W4TaTi (Cmmm, orthorhombic), (100) facet, 4.5 Å thick by HSE06 => density of states within about 0.2 eV of the Fermi level 1.236 states/eV per atom
TiZr4Hf2Sc (P4/mmm, tetragonal), Mg incorporated on the Ti sublattice (MgTi), sublattice concentration 1/4 by PBEsol => density of states within about 0.4 eV of the Fermi level 1.371 states/eV per atom
InGeTe3 (P2_1/m, monoclinic) by r2SCAN => lattice constant a 5.741 Å, lattice constant b 4.304 Å, lattice constant c 12.92 Å, density 5.938 g/cm³, mean distance to the nearest neighbour 2.789 Å, β of the conventional cell 92.41 °
C3NH5Br (P-1, triclinic), two-dimensional crystal, 2 monolayers by HSE06+D3 (remark: doubtful) => mean electron effective mass 2.15 electron masses
Sc6ReO12 (R-3), (10-11) surface, 11.7 Å film by HSE06 => largest spin moment on one atom 0.488 μB
Ga2Co2Sr (I4/mmm, tetragonal), (100) facet, 4.1 Å thick by r2SCAN (remark: doubtful) => spin polarisation near the Fermi level 3.62 %
MoCsTeO6 (P312, trigonal) by PBEsol => bulk modulus 48 GPa
Mo2Nb2Ta3P7 (P3m1, trigonal), neutral P vacancy (VP) (site 6 of 7), 42-atom supercell by vdW-DF3-opt1 => density of states within about 0.4 eV of the Fermi level 0.448 states/eV per atom
Zr6C5O (C2/m, monoclinic), (010) facet, 4.9 Å thick by PBEsol => density of states within about 0.2 eV of the Fermi level 0.579 states/eV per atom
CaSnO3 (R-3), Pd substituting for Ca, 1 in 6 by r2SCAN => substitution energy 6.9 eV
CrIn2ScO6 (R3, rhombohedral), Sn incorporated on the Cr sublattice (SnCr), sublattice concentration 1/4 by M06-SX (remark: doubtful: the moment doesn't fit the electron count, so bands are partly filled on this k-mesh) => calculated widest gap near the Fermi level 3.489 eV, calculated gap between filled and empty levels 0.000 eV, net spin moment of the cell 9 μB, largest spin moment on one atom 2.989 μB
Hf2Se3 (P2_1/m, monoclinic), (010) facet, 5.5 Å thick by r2SCAN => density of states within about 0.2 eV of the Fermi level 0.342 states/eV per atom